When the gas-phase electron-impact dissociative ionization COF2 + e⁻ → O⁺ + CF2 + 2e⁻ is calculated with CCSD(T)//ωB97X-D3(BJ) (remark: not checked against measurements), the 0 K thermochemical threshold energy is 20.20 eV.
When adsorbed AlCl3 on β-Si3N4(0001) with surface densities of 6.0 nm⁻² NH2 and 6.0 nm⁻² NH (coverage 0.67 per nm², intact) is calculated with r2SCAN+rVV10, the Bader net charge on the adsorbed molecule or its fragments is -0.04 e and the shift in the local vacuum level above the surface upon adsorption is 1.38 eV.
We ran B2GP-PLYP-D3(BJ)//ωB97X-D3(BJ) on gaseous Ru(CO)4(OH2) (name: aquatetracarbonylruthenium) (remark: not checked against measurements) and found that its vertical ionization potential is 8.17 eV, its IE_ad is 7.17 eV, its EA (vertical) is 0.84 eV, its adiabatic electron affinity for forming the anion as weakly bound fragments is 2.00 eV and its VDE of the anionic complex of weakly interacting fragments is 3.34 eV.
When Fe on Al's site in α-Al2O3 (space group R-3c) (charge +2, spin 3/2, about C3 symmetry, nucleus: Fe with 6 O at 1.80 to 1.91 Å, part of the defect and with the most spin) is calculated with HSE06 hybrid DFT (remark: transition-metal guests' couplings missed their lab check; the orbital term is left out, and may be large), the ⁵⁷Fe hyperfine principal value of smallest magnitude is -14.1 MHz, the principal component of the ⁵⁷Fe hyperfine tensor (second largest in magnitude) is -14.2 MHz, the ⁵⁷Fe HFC tensor eigenvalue of greatest magnitude is -14.2 MHz and the ⁵⁷Fe Fermi contact hyperfine term due to core spin polarization is -32.1 MHz.
When Sn-doped monoclinic HfO2 (P21/c) with 3.12% of cation sites doped and uncompensated O vacancies on 3.12% of O sites (stress-free, one quasi-random Hf31SnO62 cell) is calculated with DFT-LDA (remark: not checked against measurements), the shortest cell edge in the pseudocubic setting is 5.047 Å, the intermediate edge length of the pseudocubic cell is 5.123 Å and the longest edge of the pseudocubic cell is 5.236 Å.
When As on Si's site next to Mg on Si's site in alpha-quartz SiO2 (space group P3221) (charge 0, spin 1/2, about C1 symmetry, nucleus: Si with 4 O at 1.61 to 1.63 Å, 3.77 Å from the atom with the most spin) is calculated with PBEsol on HSE06 geometries (remark: HSE06, which gave the structure, may spread the hole too far), the net unpaired spin inside the atomic Voronoi polyhedron is 0.002 electrons.
When an O vacancy near the interface of Hf0.5Zr0.5O2/SiO2 on the Si(001) substrate (0.4 Å into the amorphous SiO2 from interface 3, the second interface of SiO2 with Hf0.5Zr0.5O2, at a site bonded to 1 Hf + 1 Si + 1 Zr) is calculated with r2SCAN meta-GGA (remark: one site in one model; a metastable level in HSE06; not converged with the cell's size; the same calculation in HSE06 missed its lab check), the (+2/+1) charge transition level above the Si VBM is 0.49 eV.
We ran r2SCAN on HSE06 geometries on the V_Zn–Sn_Ga complex in ZnGaInO4 (space group P2/m, No. 10) (Ga and Zn ordered in rows, charge 0, spin 1/2, about C1 symmetry, nucleus: In with 6 O at 2.13 to 2.22 Å, 2.22 Å from the atom with the most spin, the higher in isotropic coupling's size of 2 such) (remark: this charge is never the stable one; the isotropic part lacks core polarization) and found that its isotropic hyperfine coupling constant a_iso for ¹¹⁵In is -186 MHz and its anisotropic ¹¹⁵In hyperfine interaction constant b (A∥ = a + 2b) is 1.40 MHz.
When the gas-phase dissociative electron attachment e⁻ + SiF3(Me-amd) → SiF3⁻ + Me-amd (Me-amd: N,N'-dimethylacetamidinato) is calculated with B2GP-PLYP-D3(BJ)//ωB97X-D3(BJ) (remark: not checked against measurements), the 0 K thermochemical threshold energy is 2.47 eV.
We ran RPBE on r2SCAN geometries on an extra Si atom in amorphous TiN (relaxed from the largest voids, mean over sites) (remark: the same calculation in r2SCAN missed its lab check; a learned potential made the glass; the glass settled further at some sites; single hops understate the barrier to diffusion) and found that its migration barrier of the lowest-energy single hop, relative to its starting site is 1.69 eV and its solution energy at the transition state of the lowest-barrier hop (bulk Si reference) is 2.33 eV.
When a C atom (in C5H5Ru; bonded to H, 2 C and Ru; one of 5 alike) of the adsorbed product of the step RuCp2 → Ru(C5H5)* + C5H5* on bare TiN(100) surface (coverage 0.86 per nm²) is calculated with r2SCAN ΔSCF on r2SCAN+rVV10 geometries (remark: not checked against measurements; the product may have lower forms), the C 1s XPS chemical shift vs. C bonded to H, 2 C and Ru in RuCp2 vapor with the work function of the adsorbate-free surface added is -2.54 eV, the initial-state part of the C 1s shift (relative to C bonded to H, 2 C and Ru in gaseous RuCp2, after adding the adsorbate-free surface's work function) is -0.48 eV and the final-state (screening) part of the C 1s shift (relative to C bonded to H, 2 C and Ru in gaseous RuCp2, after adding the adsorbate-free surface's work function) is -2.06 eV.
We ran DFT (PBEsol) on HfO2 with the monoclinic P21/c structure and 6.25% cationic substitution by Ce (clamped to the polar phase's (111) plane at -2% biaxial strain, in its own lowest orientation, one quasi-random Hf30Ce2O64 cell) (remark: not checked against measurements; the monoclinic phase is strongly distorted) and found that its shortest cell edge in the pseudocubic setting is 5.039 Å, its intermediate edge length of the pseudocubic cell is 5.161 Å and its longest edge of the pseudocubic cell is 5.354 Å.